Crystal; Symmetry; System; Theory; Remark; Result
MoNi2P2; P-3m1, No. 164; -; DFT-PBEsol; -; average volume per atom 12.8 Å³ per atom
CsLaIn2Br6; R3, No. 146; -; DFT-PBEsol; -; ΔHf -1.51 eV/atom
Mo4AuC2As; P-6m2, No. 187; -; SCAN; -; average volume per atom 13.5 Å³ per atom
HfW; P2_1/m, No. 11; cell parameters taken from TiW; DFT-r2SCAN; -; "electron-phonon coupling strength λ 0.638; average distance an electron travels between collisions at 300 K 4.794 nm"
Fe2P-type BaI2; -; -; DD-RSH-CAM+SOC; -; calculated direct band gap 4.421 eV
InGa4P3Sb2; R3m, No. 160; -; HISS; -; electron effective mass 0.11 m0
Pb3Hg2SeTe4; R-3m, No. 166; -; MACE-MPA-0 (machine-learned potential); -; average volume per atom 31.7 Å³ per atom
Fe3PdC; Pm-3m, No. 221; -; AM05+SOC; -; "D(E) averaged from about 0.2 eV below to about 0.2 eV above EF 1.093 states/eV per atom; largest local magnetic moment (spin contribution) 2.434 Bohr magnetons; largest magnitude of the atomic orbital moment μL 0.061 Bohr magnetons"
VPd3Au2; Cmmm, No. 65; -; DFT-HSE06; "not the ground state; doubtful"; ΔHf -0.38 eV/atom
Ni5AuAg2; Fmm2; -; DFT-r2SCAN; doubtful; average volume per atom 13.2 Å³ per atom
K2SnCl6; P-3m1, No. 164; -; DFT-r2SCAN; doubtful; reciprocal of the direction-averaged inverse hole effective mass 1.652 m0
Ca2PtH4; I4/mmm, No. 139; -; DFT-HSE06; -; average volume per atom 12.3 Å³ per atom
Y6Pd2LiHg3; I4mm, No. 107; -; DFT-HSE06; -; average volume per atom 24.1 Å³ per atom
perovskite LiNiH3; -; -; PET-OMat-S (machine-learned potential); without LO-TO splitting; highest phonon wavenumber at q = 0 (without LO–TO splitting) 1729 cm⁻¹
MgZnGe2As4; Pc, No. 7; -; DFT-HSE06; -; "mean bond length at the Zn site for 4-fold coordination 2.493 Å; mean bond length at the Mg site for 4-fold coordination 2.601 Å"
Ba2Pd; I4/mmm, No. 139; -; DFT-PBEsol; -; bulk modulus B0 20 GPa